First-principles data

We ran GW (G₀W₀@PBE) on HfSnS4 (space group P-3m1, no. 164) ((0001) in-plane biaxial strain of +1.6%) and found that its computed smallest direct gap is 2.572 eV.